{"formula": "beta-cristobalite-type GeO2", "sg": "I-42d", "case": "-1.2% uniaxial strain along [001]", "xc": "DD-RSH-CAM", "calculated band gap [eV]": 8.66, "lab value": "unstrained GeO2 (rutile, P42/mnm): band gap 4.68 eV"}